Calculations on Cu₇Fe (space group I4/mmm, No. 139) with GGA-PBEsol yield a lowest optical-branch frequency at the BZ center (negative for an imaginary mode) of 134.4 1/cm.
Calculations on ScMn2In4 (space group I4/mmm) with MACE-MPA-0 (machine-learned potential) yield a lowest optical-branch frequency at the BZ center (negative for an imaginary mode) of 50.91 1/cm.
With MACE-MPA-0 (machine-learned potential), we obtain for Ba2AuN (space group R3m) a lowest optical-branch frequency at the BZ center (negative for an imaginary mode) of 48.18 1/cm.
Calculations on NbNaF₃ (space group Imma, No. 74) with GGA-PBEsol yield a lowest optical-branch frequency at the BZ center (negative for an imaginary mode) of -215.6 1/cm.